Simulation summary

Within r²SCAN on HSE06 geometries, a vanadium atom occupying a Si lattice site in disilicon dinitride oxide (Cmc21) (charge 0, spin 1/2, about C1 symmetry, nucleus: Si with 1 O at 1.62 Å and 3 N at 1.71 to 1.73 Å, 2.97 Å from the atom with the most spin) is found to have a net spin within the atom's Voronoi cell of 0.004 electrons. tungsten carbide (P-6m2) (WC-type phase, stretched in the [0001] direction under uniaxial stress conditions) was studied in r2SCAN (remark: past the first instability in r2SCAN), where its true tensile stress at 15% strain equals 93.6 GPa, its true tensile stress at 17.5% strain equals 101.4 GPa, its true tensile stress at 20% strain equals 106.8 GPa, its true tensile stress at 22.5% strain equals 110.0 GPa, its true tensile stress at 25% strain equals 111.4 GPa and its true tensile stress at 27.5% strain equals 111.9 GPa. The reaction Pb* + 2 F* + 2 Hacac(g) → Pb vacancy + Pb(acac)2(g) + 2 HF(g) at a top Pb atom (originally bonded to 7 F) on β-PbF2 (111) surface (surface area of 1.35 nm² per cell) was studied in r²SCAN+rVV10 (remark: this method missed its lab check on which materials etch; may include a rearrangement of the surface; the vacancy's form may be peculiar to r2SCAN+rVV10), where its net reaction energy per atom removed equals 2.50 eV. Within optB88-vdW//rev-vdW-DF2, the reaction MoCp(CO)2(NO)* → Mo(cyclo[CCHCHCHCH])(CO)2(NO)* + H* on Mo(321) precovered with 6.6 CO per nm² (in-plane cell area 1.67 nm²) (remark: the same calculation in rev-vdW-DF2 missed its lab check on clean surfaces' barriers) is found to have a forward barrier Ea,fwd, referenced to the adsorbed reactant of 1.77 eV, an energy of the activated complex relative to the reactant in the gas phase of -2.96 eV and an ETS(covered) − ETS(clean), both relative to the gas phase of 1.78 eV. A Pb atom occupying a Hf lattice site in monoclinic hafnium dioxide (P21/c) (spin-1/2 center with charge +1 and roughly C1 symmetry) was studied in PBEsol on HSE06 geometries, where its net spin magnetization summed over all Hf sites equals -0.05 electrons, its net spin magnetization summed over all O sites equals 1.05 electrons and its net spin magnetization summed over all Pb sites equals 0.00 electrons. A Zn atom (bonded to 4 O; 3.88 Å from the defect) at interstitial H (charge -1; as H on metal; nearest metals Zn at 1.7 Å, Zn at 1.7 Å, Zn at 2.5 Å, Zn at 2.7 Å and In at 3.0 Å) in amorphous In-Ga-Zn oxide (In:Ga:Zn = 2:1:3) was studied in r2SCAN (remark: such values missed their lab check; a learned potential made the glass; usually not the lowest form at this charge; includes a lasting rearrangement of the glass), where its C_Q (e²qQ/h) of ⁶⁷Zn equals 20.1 MHz and its quadrupolar asymmetry parameter ηQ equals 0.51. Within r²SCAN + one-dimensional multiphonon theory with HSE06 coupling, As on O's site in α-Al2O3 (R-3c) (net spin 0 μB at charge +1 and 1 μB at charge 0) (remark: a lower electronic state was found; one vibration describes it poorly; other routes probably dominate; depends on where the coupling is taken; such values missed their lab check badly, and real capture can be far faster) is found to have an electron-capture cross section of the +1 charge state at 300 K, direct multiphonon process of 4.4e-19 cm². Within HSE06, a Bi atom occupying a Hf lattice site in zircon-type hafnium orthosilicate (total magnetic moment 1 μB for q = 0 and 0 μB for q = -1) (remark: such energies were too low in their lab check) is found to have a vertical emission energy for radiative capture of an electron by the defect in charge state 0 of 4.20 eV, a vertical optical transition energy for electron ionization at q = -1 of 6.08 eV, an Eem^vert (h⁺ capture, initial q = -1) of 1.17 eV and an E_opt (vertical), hole photoionization to the valence band from charge 0 of 3.04 eV. Within r²SCAN+rVV10, a shorted Hf0.5Zr0.5O2 FeCAP (Pca21 phase, (001) orientation) with RuAl(110) on both sides (8 cation planes thick, ordered alloy, CsCl-type RuAl strained to fit the film, abrupt single-domain model, polarization counted from cubic fluorite, with 1/2 O added and 1/2 H added for each outermost cation at its top interface, polarized toward the top interface) (remark: not checked against measurements) is found to have an out-of-plane polarization at the film center normalized to the bulk value of 103 %. A Li atom occupying a Ga lattice site complexed with an In atom occupying a Ga lattice site in wurtzite gallium(III) nitride (0 charge state, S = 1, near-C1 symmetry) was studied in HSE06, where its net spin magnetization summed over all Ga sites equals -0.04 electrons, its net spin magnetization summed over all In sites equals 0.00 electrons, its net spin magnetization summed over all Li sites equals 0.06 electrons and its net spin magnetization summed over all N sites equals 1.98 electrons. MoO2Cl2 adsorbed on bare TiC(100) (coverage 0.82 per nm², intact) was studied in r²SCAN+rVV10, where its closest bonding distance of adsorbate Cl to surface Ti equals 2.54 angstrom, its closest bonding distance of adsorbate O to surface Ti equals 2.00 angstrom, its closest bonding distance of adsorbate Mo to surface C equals 1.89 angstrom, its largest change in d(Mo–Cl) from the free to the adsorbed molecule equals 0.225 angstrom and its largest change in d(Mo–O) from the free to the adsorbed molecule equals 0.116 angstrom. A Ga atom (bonded to 4 O; 3.99 Å from the defect) at an O vacancy holding one H (charge +1; as H on metal; the missing O was bonded to 1 In and 2 Ga; nearest metals Ga at 1.8 Å, Ga at 1.9 Å, In at 2.4 Å, Ga at 3.2 Å and Ga at 3.5 Å) in a-InGaZnO (In:Ga:Zn = 1:4:1) was studied in LAK on r²SCAN geometries (remark: such values missed their lab check; a learned potential made the glass), where its ⁷¹Ga quadrupolar coupling constant C_Q equals 14.9 MHz. Within HSE06 on r²SCAN geometries, an O atom (bonded to 3 In and 1 Zn; 3.12 Å from the defect) at an O vacancy holding two H (charge +2; as one H on metal and a hydroxyl; the missing O was bonded to 3 In and 1 Zn; nearest metals Zn at 1.8 Å, In at 2.2 Å, In at 2.3 Å, In at 2.8 Å and In at 3.0 Å) in amorphous In-Zn oxide (In:Zn = 1:1) (remark: such values missed their lab check; a learned potential made the glass) is found to have a C_Q(¹⁷O) of -3.38 MHz. trivalent Si center back-bonded to two Si atoms and one O atom near the Si(001)/HfO2 interface (0.6 Å into the Si from interface 2, the lower (001) face of Si against HfO2, total charge 0, reaction: Si-H + H2O → Si-OH + H2) was studied in RPBE (remark: one path at one site in one model; not checked against measurements), where its IS energy vs. isolated neutral passivated site + H2O(g) equals 0.56 eV, its E(TS) w.r.t. isolated passivated site (q = 0) + gas-phase H2O equals 2.05 eV and its E_final − [E(isolated neutral passivated site) + E(H2O, gas)] equals -0.31 eV. Within r²SCAN on HSE06 geometries, B on Si's site next to interstitial F in zinc-blende SiGe (F-43m) (an ordered alloy, charge -1, spin 1/2, about C3v symmetry, nucleus: Ge with 1 F at 2.20 Å and 3 Si at 2.36 Å, with the most spin) (remark: this charge is never the stable one; probably depends on the cell's size; the isotropic part lacks core polarization) is found to have an isotropic ⁷³Ge hyperfine constant of -53.7 MHz and a ⁷³Ge anisotropic hf coupling A_aniso (A∥ = A_iso + 2A_aniso) of -15.2 MHz. the reaction MoH2Cp2(g) + 2 SiH3CH3(g) → MoSi2(s) + 12/5 CpH(g) + 24/5 H2(g) was studied in CCSD(T) with measured sublimation enthalpies and rev-vdW-DF2's formation energy of the solid, where its ΔrH(298 K) equals -0.29 eV.